DFT results

When an m-ZrO2 (-101) slab in vacuum (P21/c, 8 cation layers) (after adsorption of 1 HF per 35 Å² on each of the two surfaces) is calculated with r²SCAN+rVV10 (remark: not checked against measurements), the layer-averaged bond length for cation layer 1 (layer 1 outermost, both faces averaged) is 2.091 Å, the layer-averaged bond length for cation layer 2 (layer 1 outermost, both faces averaged) is 2.143 Å, the layer-averaged bond length for cation layer 3 (layer 1 outermost, both faces averaged) is 2.144 Å and the layer-averaged bond length for cation layer 4 (layer 1 outermost, both faces averaged) is 2.143 Å.
When gaseous SiPh(OMe) (name: methoxo(phenyl)silicon) is calculated with ωB97M-V//ωB97X-D3(BJ), the spin multiplicity of the ground state is 1.
We ran HSE06 ΔSCF on r²SCAN+rVV10 geometries on an O atom (in Cl2MoO2; bonded to Mo) of reacted MoO2Cl2 (split into ClMoO2 (on Ga and N) and Cl (on Ga)) on bare (10-10) face of GaN (1.01 nm⁻² coverage) (remark: its lab check passed, but had no case like this; other products may be lower; less sure, as electrons probably drifted into a level that the hole pulls down) and found that its O 1s XPS peak position on a binding-energy scale zeroed at the adsorbate-free surface's vacuum level and calibrated with one measured line is 536.16 eV.
When the reaction HfCpCl3 → C5H4Cl3Hf* + H* (by C-H scission; HfCpCl3 = trichloro(cyclopentadienyl)hafnium) at a full inhibitor layer of bis(dimethylamino)dimethylsilane (bound by SiMe2(NMe2)2 → SiC4H12N* + C2H6N*; 1.3 per nm²) on bare W(110) (1.48 nm² cell) is calculated with rev-vdW-DF2//r²SCAN+rVV10 (remark: not checked against measurements; the inhibitors move aside, over an unknown barrier), the saddle-point energy relative to the isolated reactants is 1.00 eV, the activation barrier from the adsorbed state is 1.48 eV, the shift of the transition-state energy by the inhibitor, inhibited less uninhibited surface, each at its best site is 3.45 eV and the reaction energy from the separated reactants to the adsorbed products is 0.24 eV.
When a pair of neutral H and He atoms in vacuum (state: lowest found, energy reference: free atoms) is calculated with scalar-relativistic MP2 (remark: not checked against measurements), the interaction energy at a separation of 1.2 Å is 1.168 eV, the interaction energy at a separation of 1.3 Å is 0.874 eV, the interaction energy at a separation of 1.4 Å is 0.650 eV, the interaction energy at a separation of 1.5 Å is 0.481 eV, the interaction energy at a separation of 1.6 Å is 0.353 eV and the interaction energy at a separation of 1.8 Å is 0.187 eV.
When gas-phase bond cleavage in SiF(NH2)⁻ yielding Si(NH2) + F⁻ is calculated with ωB97M-V//ωB97X-D3(BJ) (remark: not checked against measurements; the ion is at best metastable), the energy change on dissociation at 0 K is 2.66 eV.
When a Hf atom (bonded to 4 N) of gaseous tetrakis(diethylamido)hafnium (Hf(NEt2)4) (single molecule in vacuum) is calculated with PBEsol ΔSCF on r²SCAN+rVV10 geometries (remark: its lab check passed, but lacked some of these elements; its calibration, in a metal, may not carry over; less sure for a transition metal in a compound), the Hf 4f7/2 CEBE (vs. vacuum, calibrated to one measured line) is 19.78 eV.
When a freestanding 0.46 nm thick membrane with (111) surface orientation, made of TiAl [#123] (hkl and uvw in the 4-atom cell basis, number of atomic layers = 2, temperature 300 K, transport direction [11-2]) is calculated with PBEsol on rescaled r²SCAN geometries (remark: not checked against measurements; a lower magnetic state may have been missed), the width-normalized ballistic conductance is 3.95 G₀/nm, the Sharvin conductance per unit cross section GSh/A is 0.665 ×10¹⁵ S/m², the ballistic G/A as a fraction of the bulk value is 0.792, the σ/σ_bulk (same constant τ) is 0.583 and the percentage of ballistic conductance carried by majority-spin electrons is 45 %.
When an interstitial N2 molecule in amorphous In-Ga-Zn oxide (In:Ga:Zn = 2:1:2) (located by a void, where at net charge 0 it sits as N2 in molecular form, one N free of metal bonds and the other forming a 2.41 Å Zn–N bond, electron chemical potential at the CBM, referred to gaseous N2) is calculated with DFT-r2SCAN (remark: a learned potential made the glass; not checked against measurements; without dispersion; one site in one model), the formation energy in charge state 0 is 1.11 eV.
When the Va_{Al}–O_{N} complex in wurtzite AlN (charge 0, spin 1, about Cs symmetry, nucleus: Al with 4 N at 1.87 to 1.89 Å, 1.87 Å from the atom with the most spin, mean of 2 alike, the lower in isotropic coupling's size of 2 such) is calculated with r²SCAN on HSE06 geometries (remark: the isotropic part lacks core polarization), the isotropic hyperfine parameter a for ²⁷Al is -13.3 MHz and the axial part b of the aluminum-27 hyperfine interaction (A∥ = A_iso + 2b) is 0.34 MHz.
We ran DFT-PBEsol on vacancy-compensated Tm-doped Pca2₁ ZrO2, Tm on 18.8% of cation sites and vacancies on 4.69% of O sites (fully relaxed (zero stress), one Zr26Tm6O61 SQS realization, single ferroelectric domain, Voigt axes 1 ∥ long lattice vector and 3 ∥ P counted from fluorite) (remark: not checked against measurements; the polar phase is strongly distorted) and found that its elastic constant C44 is 60 GPa, its elastic constant C55 is 59 GPa and its elastic constant C66 is 69 GPa.
When oxygen vacancy with 2 incorporated hydrogen atoms near the interface of amorphous HfO2 on amorphous In2O3 (2.0 Å into the a-HfO2 from interface 1) is calculated with TASK (remark: one site in one model; one charge is only metastable; the passivant doesn't stay bonded at the defect; the same calculation in HSE06 missed its lab check), the defect level (+4/+2) above EV of a-In2O3 is 2.29 eV.
When gaseous AlH3(PH3)⁺ (doublet, cation of: trihydrido(phosphine)aluminium) is calculated with ωB97X-D3(BJ), the shortest Al–H bond length (central atom to ligand) is 1.549 Å, the largest Al–H separation between centre and ligand is 1.666 Å, the interatomic distance d(Al-P) is 2.418 Å, the narrowest H–Al–H angle is 48 °, the largest H–Al–H bond angle is 133 ° and the minimum H-Al-P angle is 102 °.
We ran ωB97M-V//PBE0-D3(BJ) on gaseous GaI2 and found that its ground-state spin multiplicity is 2.
We ran HISS on substitutional F on the O site in amorphous In-Zn-O (In:Zn = 5:1) (O site, originally CN = 3 with r(O–In) = 2.06, 2.13, 2.24 Å, EC − EF = 0, w.r.t. ½F2 and ½O2) (remark: a learned potential made the glass; not checked against measurements; one site in one model) and found that its formation energy in charge state +1 is -1.57 eV and its formation energy in charge state -1 is 1.26 eV.
We ran RPBE on an O vacancy near the interface of SiO2 on relaxed Si0.25Ge0.75(001) (0.1 Å into the Si0.25Ge0.75 from interface 1, total charge 0, reaction: Si-Si + H2 → Si-H + H-Si) (remark: one path at one site in one model; not checked against measurements) and found that its energy of the transition state relative to the final state is 1.55 eV.